- U3As4 in I-43d: HSE06 density of states within about 0.4 eV of the Fermi level 0.375 states/eV per atom, spin polarisation near the Fermi level 83.02 %, largest spin moment on one atom 2.009 μB; vs expt.: ordered moment = 1.82 μB (Th3P4 type, for U, net moment along [111])
- TiSn$_3$S$_2$Se$_4$Te$_2$ in P3m1: HSE06+D3(BJ) density of states within about 0.4 eV of the Fermi level 0.215 states/eV per atom
- C18H10F2N2O4 in P-1: optB88-vdW density of states within about 0.4 eV of the Fermi level 0.090 states/eV per atom
- Zr$_3$Sn in I$\bar{4}$: PBEsol density of states within about 0.4 eV of the Fermi level 1.050 states/eV per atom
- BaCoC2O6 in R-3m, no spin: r2SCAN density of states within about 0.4 eV of the Fermi level 0.245 states/eV per atom, energy relative to the ferromagnetic start 1218 meV per Co atom
- CdCoF$_5$ in Immm, ferromagnetic: PBEsol density of states within about 0.4 eV of the Fermi level 0.551 states/eV per atom, spin polarisation near the Fermi level -69.15 %, largest spin moment on one atom 2.828 μB
- La$_3$Ni$_2$S$_6$ in I4/mmm, +2.4% (001) biaxial strain, out-of-plane dimension fixed: LDA density of states within about 0.4 eV of the Fermi level 0.650 states/eV per atom
- Cu$_2$ZnSnS$_3$Se in Cc, biaxially strained by +2% in the (001) plane: r2SCAN density of states within about 0.4 eV of the Fermi level 0.290 states/eV per atom, energy relative to the unstrained cell 5.066 meV/atom, mean in-plane stress, positive in tension 2.079 GPa
- Co$_7$GeSi$_6$ in P4/mmm: PBEsol density of states within about 0.4 eV of the Fermi level 0.651 states/eV per atom, spin polarisation near the Fermi level -25.03 %, largest spin moment on one atom 0.522 μB
- Ti$_6$RuTeSe in P$\bar{6}$2m: MS-B86bl density of states within about 0.4 eV of the Fermi level 0.836 states/eV per atom
- MnFe$_5$Ga$_6$ in Immm: r2SCAN (remark: not the ground state) density of states within about 0.4 eV of the Fermi level 0.544 states/eV per atom, spin polarisation near the Fermi level -35.42 %, largest spin moment on one atom 3.411 μB
- Ga$_2$Al$_4$N$_3$As$_3$ in Cm: LAK density of states within about 0.4 eV of the Fermi level 0.055 states/eV per atom
- Y2ScZn6Al6 in Fmmm, +2.4% uniaxial strain along [001]: r2SCAN density of states within about 0.4 eV of the Fermi level 0.275 states/eV per atom, energy relative to the unstrained cell 4.070 meV/atom, uniaxial stress, positive in tension 2.591 GPa
- Ni$_3$PdPt$_4$Sn$_4$ in Cm: LDA density of states within about 0.4 eV of the Fermi level 0.504 states/eV per atom
- FeCo3Pd in P1, P1 order: HSE12 density of states within about 0.4 eV of the Fermi level 0.223 states/eV per atom, spin polarisation near the Fermi level -13.90 %, largest spin moment on one atom 3.408 μB
- CuAu$_3$Ag$_2$In$_4$Sn$_2$ in Pmm2: HISS (remark: doubtful: the k-mesh, or the interpolation on it, may be too coarse) density of states within about 0.4 eV of the Fermi level 0.359 states/eV per atom